DFT results

Task: estimate the r2SCAN and r2SCAN+rVV10 result for α-BeI2.
Answer: maximum polar LO phonon wavenumber 480 cm⁻¹

Task: estimate the r2SCAN meta-GGA result for tetragonal Al2SiS (#122).
Answer: maximum polar LO phonon wavenumber 501 cm⁻¹

Q: What does r2SCAN meta-GGA give for monoclinic Ti4Na2O9 (#12) (remark: has imaginary modes)?
A: The maximum polar LO phonon wavenumber is 976 cm⁻¹.

Q: What does r2SCAN meta-GGA give for monoclinic V2ZnBa2O8 (#14)?
A: The maximum polar LO phonon wavenumber is 948 cm⁻¹.

Q: What does r2SCAN and r2SCAN+rVV10 give for W3Se2S4 (P-6m2)?
A: The maximum polar LO phonon wavenumber is 433 cm⁻¹.

Q: What does PBEsol+U give for Sr2Cu3O5 (Cmmm)?
A: The maximum polar LO phonon wavenumber is 628 cm⁻¹.

Task: estimate the r2SCAN meta-GGA result for tetragonal AlInP2 (#115).
Answer: maximum polar LO phonon wavenumber 450 cm⁻¹

Task: estimate the r2SCAN meta-GGA result for keatite (SiO2).
Answer: maximum polar LO phonon wavenumber 1285 cm⁻¹

Task: estimate the r2SCAN and r2SCAN+rVV10 result for monoclinic ReO3F (#13).
Answer: maximum polar LO phonon wavenumber 1065 cm⁻¹

Task: estimate the r2SCAN meta-GGA result for rhombohedral HoNaS2 (#166).
Answer: maximum polar LO phonon wavenumber 313 cm⁻¹

Q: What does r2SCAN meta-GGA give for Hf3ZrO8 (I-42m)?
A: The maximum polar LO phonon wavenumber is 730 cm⁻¹.

Q: What does r2SCAN and HSE06 give for monoclinic PtCaF5 (#15)?
A: The maximum polar LO phonon wavenumber is 668 cm⁻¹.

Task: estimate the r2SCAN+U and HSE06 result for orthorhombic V2Co3O8 (#36).
Answer: maximum polar LO phonon wavenumber 924 cm⁻¹

Q: What does r2SCAN+U and HSE06 give for Ba2LaMoO6 (C2/m)?
A: The maximum polar LO phonon wavenumber is 718 cm⁻¹.

Q: What does r2SCAN and r2SCAN+rVV10 give for monoclinic PtGeF6 (#12)?
A: The maximum polar LO phonon wavenumber is 783 cm⁻¹.

Task: estimate the r2SCAN meta-GGA result for Sr2OsH6 (Fm-3m).
Answer: maximum polar LO phonon wavenumber 1667 cm⁻¹

Q: What does r2SCAN meta-GGA give for orthorhombic HoSeO3Cl (#62)?
A: The maximum polar LO phonon wavenumber is 910 cm⁻¹.

Task: estimate the r2SCAN meta-GGA result for triclinic WBi14O24 (#1).
Answer: maximum polar LO phonon wavenumber 935 cm⁻¹

Task: estimate the r2SCAN and HSE06 result for monoclinic Sr2CuAs2O8 (#12).
Answer: maximum polar LO phonon wavenumber 924 cm⁻¹

Task: estimate the r2SCAN and r2SCAN+rVV10 result for cubic Au3Sm3Sb4 (#220).
Answer: maximum polar LO phonon wavenumber 163 cm⁻¹

Task: estimate the r2SCAN meta-GGA result for Zr3Ni4Bi2Sb2 (I-42m).
Answer: maximum polar LO phonon wavenumber 252 cm⁻¹

Task: estimate the r2SCAN and HSE06 result for berthierite (FeSb2S4).
Answer: maximum polar LO phonon wavenumber 354 cm⁻¹

Task: estimate the r2SCAN meta-GGA result for Zr3SiO8 (I-42m).
Answer: maximum polar LO phonon wavenumber 926 cm⁻¹

Task: estimate the r2SCAN and HSE06 result for monoclinic MnMg2N2 (#12).
Answer: maximum polar LO phonon wavenumber 720 cm⁻¹